With PBEsol (partly with r²SCAN force constants) + T-matrix and Boltzmann transport, we obtain for a Na_{Zn} center in rhombohedral GaInZnO4 in #160 (ordered model, charge -1, no free-carrier scattering, 1e20 defects/cm³) (remark: the same calculation in r2SCAN missed its lab check on dopants that give free carriers; the change in the bonds probably reaches beyond the atoms calculated; the real, disordered material conducts heat much less well) an average defect scattering rate of 0.5 THz phonons from mass contrast alone of 0.0023 ns⁻¹, an average defect scattering rate of 1 THz phonons from mass contrast alone of 0.037 ns⁻¹, an average defect scattering rate of 1.5 THz phonons from mass contrast alone of 0.19 ns⁻¹, an average defect scattering rate of 2 THz phonons from mass contrast alone of 0.72 ns⁻¹, an average defect scattering rate of 3 THz phonons from mass contrast alone of 9.1 ns⁻¹ and an average defect scattering rate of 4 THz phonons from mass contrast alone of 21 ns⁻¹.

Calculations on Li on Al's site in α-Al2O3 in R-3c (charge -2, no free-carrier scattering, 1e20 defects/cm³) with HSE06 (partly with r²SCAN force constants) + T-matrix and Boltzmann transport (remark: the same calculation in r2SCAN missed its lab check on dopants that give free carriers) yield an average defect scattering rate of 2 THz phonons from mass contrast alone of 0.038 ns⁻¹, an average defect scattering rate of 3 THz phonons from mass contrast alone of 0.19 ns⁻¹, an average defect scattering rate of 4 THz phonons from mass contrast alone of 0.62 ns⁻¹, an average defect scattering rate of 6 THz phonons from mass contrast alone of 3.4 ns⁻¹, an average defect scattering rate of 8 THz phonons from mass contrast alone of 15 ns⁻¹ and an average defect scattering rate of 12 THz phonons from mass contrast alone of 23 ns⁻¹.

Calculations on a Zr_{Ge} center in zinc-blende Ge0.5Si0.5 (ordered model, neutral, Zr relaxed off the site, 1e20 defects/cm³) with HSE06 (partly with r²SCAN force constants) + T-matrix and Boltzmann transport (remark: the same calculation in r2SCAN missed its lab check; from a small supercell, whose images affect the defect strongly; the real, disordered material conducts heat much less well) yield an average defect scattering rate of 0.5 THz phonons from mass contrast alone of 0.00063 ns⁻¹, an average defect scattering rate of 1 THz phonons from mass contrast alone of 0.011 ns⁻¹, an average defect scattering rate of 1.5 THz phonons from mass contrast alone of 0.070 ns⁻¹, an average defect scattering rate of 2 THz phonons from mass contrast alone of 0.34 ns⁻¹, an average defect scattering rate of 3 THz phonons from mass contrast alone of 5.6 ns⁻¹ and an average defect scattering rate of 4 THz phonons from mass contrast alone of 4.9 ns⁻¹.

Calculations on Rh on Ga's site in wurtzite GaN in P63mc (charge +2, no free-carrier scattering, 1e20 defects/cm³) with r²SCAN + T-matrix and Boltzmann transport (remark: this method missed its lab check on dopants that give free carriers) yield an average defect scattering rate of 1 THz phonons from mass contrast alone of 0.011 ns⁻¹, an average defect scattering rate of 1.5 THz phonons from mass contrast alone of 0.059 ns⁻¹, an average defect scattering rate of 2 THz phonons from mass contrast alone of 0.21 ns⁻¹, an average defect scattering rate of 3 THz phonons from mass contrast alone of 1.8 ns⁻¹, an average defect scattering rate of 4 THz phonons from mass contrast alone of 15 ns⁻¹ and an average defect scattering rate of 6 THz phonons from mass contrast alone of 14 ns⁻¹.

With r²SCAN + T-matrix and Boltzmann transport, we obtain for a Cd_{Si} center in 4H-SiC in #186 (4H polytype, hexagonal (h) Si site, charge -2, no free-carrier scattering, 1e20 defects/cm³) (remark: this method missed its lab check on dopants that give free carriers) an average defect scattering rate of 2 THz phonons from mass contrast alone of 0.82 ns⁻¹, an average defect scattering rate of 3 THz phonons from mass contrast alone of 6.2 ns⁻¹, an average defect scattering rate of 4 THz phonons from mass contrast alone of 40 ns⁻¹, an average defect scattering rate of 6 THz phonons from mass contrast alone of 360 ns⁻¹, an average defect scattering rate of 8 THz phonons from mass contrast alone of 83 ns⁻¹ and an average defect scattering rate of 12 THz phonons from mass contrast alone of 64 ns⁻¹.

With HSE06 (partly with r²SCAN force constants) + T-matrix and Boltzmann transport, we obtain for Co on Si's site in diamond cubic Si in Fd-3m (neutral, 1 unpaired electron, 1e20 defects/cm³) (remark: the same calculation in r2SCAN missed its lab check; leaves out scattering by the defect's spin or reorientation; rough, as its electronic state depends on the k-points) an average defect scattering rate of 1 THz phonons from mass contrast alone of 0.033 ns⁻¹, an average defect scattering rate of 1.5 THz phonons from mass contrast alone of 0.19 ns⁻¹, an average defect scattering rate of 2 THz phonons from mass contrast alone of 0.76 ns⁻¹, an average defect scattering rate of 3 THz phonons from mass contrast alone of 11 ns⁻¹, an average defect scattering rate of 4 THz phonons from mass contrast alone of 50 ns⁻¹ and an average defect scattering rate of 6 THz phonons from mass contrast alone of 27 ns⁻¹.

With r²SCAN + T-matrix and Boltzmann transport, we obtain for a Ge_{B} center in zinc-blende BP (charge +1, no free-carrier scattering, 1e20 defects/cm³) (remark: this method missed its lab check on dopants that give free carriers) an average defect scattering rate of 1.5 THz phonons from mass contrast alone of 0.15 ns⁻¹, an average defect scattering rate of 2 THz phonons from mass contrast alone of 0.54 ns⁻¹, an average defect scattering rate of 3 THz phonons from mass contrast alone of 3.9 ns⁻¹, an average defect scattering rate of 4 THz phonons from mass contrast alone of 24 ns⁻¹, an average defect scattering rate of 6 THz phonons from mass contrast alone of 250 ns⁻¹ and an average defect scattering rate of 8 THz phonons from mass contrast alone of 84 ns⁻¹.

With PBEsol (partly with r²SCAN force constants) + T-matrix and Boltzmann transport, we obtain for a Ce_{C} center in cubic C in #227 (charge +2, no free-carrier scattering, 1e20 defects/cm³) (remark: the same calculation in r2SCAN missed its lab check on dopants that give free carriers; from a small supercell, whose images affect the defect strongly) an average defect scattering rate of 4 THz phonons from mass contrast alone of 11 ns⁻¹, an average defect scattering rate of 6 THz phonons from mass contrast alone of 390 ns⁻¹, an average defect scattering rate of 8 THz phonons from mass contrast alone of 490 ns⁻¹, an average defect scattering rate of 12 THz phonons from mass contrast alone of 85 ns⁻¹, an average defect scattering rate of 16 THz phonons from mass contrast alone of 57 ns⁻¹ and an average defect scattering rate of 24 THz phonons from mass contrast alone of 80 ns⁻¹.

With r²SCAN + T-matrix and Boltzmann transport, we obtain for a P_{O} center in B1 MgO (charge -1, no free-carrier scattering, 1e20 defects/cm³) (remark: this method missed its lab check on dopants that give free carriers) an average defect scattering rate of 2 THz phonons from mass contrast alone of 0.033 ns⁻¹, an average defect scattering rate of 3 THz phonons from mass contrast alone of 0.17 ns⁻¹, an average defect scattering rate of 4 THz phonons from mass contrast alone of 0.59 ns⁻¹, an average defect scattering rate of 6 THz phonons from mass contrast alone of 3.7 ns⁻¹, an average defect scattering rate of 8 THz phonons from mass contrast alone of 8.9 ns⁻¹ and an average defect scattering rate of 12 THz phonons from mass contrast alone of 19 ns⁻¹.

Calculations on Sc on Zn's site in wurtzite ZnO in P63mc (charge +1, no free-carrier scattering, 1e20 defects/cm³) with PBEsol (partly with r²SCAN force constants) + T-matrix and Boltzmann transport (remark: the same calculation in r2SCAN missed its lab check on dopants that give free carriers) yield an average defect scattering rate of 1.5 THz phonons from mass contrast alone of 0.093 ns⁻¹, an average defect scattering rate of 2 THz phonons from mass contrast alone of 0.32 ns⁻¹, an average defect scattering rate of 3 THz phonons from mass contrast alone of 4.0 ns⁻¹ and an average defect scattering rate of 4 THz phonons from mass contrast alone of 9.2 ns⁻¹.

With HSE06 (partly with r²SCAN force constants) + T-matrix and Boltzmann transport, we obtain for Au on In's site in zinc-blende InP in F-43m (charge -2, no free-carrier scattering, 1e20 defects/cm³) (remark: the same calculation in r2SCAN missed its lab check on dopants that give free carriers) an average defect scattering rate of 0.5 THz phonons from mass contrast alone of 0.026 ns⁻¹, an average defect scattering rate of 1 THz phonons from mass contrast alone of 0.75 ns⁻¹, an average defect scattering rate of 1.5 THz phonons from mass contrast alone of 17 ns⁻¹, an average defect scattering rate of 2 THz phonons from mass contrast alone of 29 ns⁻¹ and an average defect scattering rate of 3 THz phonons from mass contrast alone of 14 ns⁻¹.

Calculations on a Ca_{Ga} center in beta-Ga2O3 in #12 (octahedral Ga site, charge -1, no free-carrier scattering, 1e20 defects/cm³) with r²SCAN + T-matrix and Boltzmann transport (remark: this method missed its lab check on dopants that give free carriers) yield an average defect scattering rate of 1.5 THz phonons from mass contrast alone of 0.072 ns⁻¹, an average defect scattering rate of 2 THz phonons from mass contrast alone of 0.26 ns⁻¹, an average defect scattering rate of 3 THz phonons from mass contrast alone of 1.1 ns⁻¹, an average defect scattering rate of 4 THz phonons from mass contrast alone of 7.3 ns⁻¹ and an average defect scattering rate of 6 THz phonons from mass contrast alone of 22 ns⁻¹.

With r²SCAN + T-matrix and Boltzmann transport, we obtain for a B_{Si} center in β-Si3N4 in #176 (charge -1, no free-carrier scattering, 1e20 defects/cm³) (remark: this method missed its lab check on dopants that give free carriers; this method makes the pure crystal's conductivity far too high) an average defect scattering rate of 2 THz phonons from mass contrast alone of 0.047 ns⁻¹, an average defect scattering rate of 3 THz phonons from mass contrast alone of 0.30 ns⁻¹, an average defect scattering rate of 4 THz phonons from mass contrast alone of 0.72 ns⁻¹, an average defect scattering rate of 6 THz phonons from mass contrast alone of 3.8 ns⁻¹, an average defect scattering rate of 8 THz phonons from mass contrast alone of 13 ns⁻¹ and an average defect scattering rate of 12 THz phonons from mass contrast alone of 22 ns⁻¹.

Calculations on a Ba_{Al} center in 2H-AlN (charge -1, no free-carrier scattering, 1e20 defects/cm³) with PBEsol (partly with r²SCAN force constants) + T-matrix and Boltzmann transport (remark: the same calculation in r2SCAN missed its lab check on dopants that give free carriers; from a small supercell, whose images affect the defect strongly) yield an average defect scattering rate of 2 THz phonons from mass contrast alone of 3.6 ns⁻¹, an average defect scattering rate of 3 THz phonons from mass contrast alone of 42 ns⁻¹, an average defect scattering rate of 4 THz phonons from mass contrast alone of 370 ns⁻¹, an average defect scattering rate of 6 THz phonons from mass contrast alone of 92 ns⁻¹, an average defect scattering rate of 8 THz phonons from mass contrast alone of 65 ns⁻¹ and an average defect scattering rate of 12 THz phonons from mass contrast alone of 68 ns⁻¹.

Calculations on Al on Ga's site in zinc-blende GaAs in F-43m (neutral, 1e20 defects/cm³) with HSE06 (partly with r²SCAN force constants) + T-matrix and Boltzmann transport (remark: the same calculation in r2SCAN missed its lab check) yield an average defect scattering rate of 0.5 THz phonons from mass contrast alone of 0.0039 ns⁻¹, an average defect scattering rate of 1 THz phonons from mass contrast alone of 0.069 ns⁻¹, an average defect scattering rate of 1.5 THz phonons from mass contrast alone of 0.44 ns⁻¹, an average defect scattering rate of 2 THz phonons from mass contrast alone of 2.7 ns⁻¹, an average defect scattering rate of 3 THz phonons from mass contrast alone of 22 ns⁻¹ and an average defect scattering rate of 4 THz phonons from mass contrast alone of 4.7 ns⁻¹.

Calculations on a Sn_{As} center in cubic BAs in #216 (charge -1, no free-carrier scattering, 1e20 defects/cm³) with HSE06 (partly with r²SCAN force constants) + T-matrix and Boltzmann transport (remark: the same calculation in r2SCAN missed its lab check on dopants that give free carriers) yield an average defect scattering rate of 1.5 THz phonons from mass contrast alone of 0.083 ns⁻¹, an average defect scattering rate of 2 THz phonons from mass contrast alone of 0.31 ns⁻¹, an average defect scattering rate of 3 THz phonons from mass contrast alone of 2.7 ns⁻¹, an average defect scattering rate of 4 THz phonons from mass contrast alone of 24 ns⁻¹, an average defect scattering rate of 6 THz phonons from mass contrast alone of 27 ns⁻¹ and an average defect scattering rate of 8 THz phonons from mass contrast alone of 25 ns⁻¹.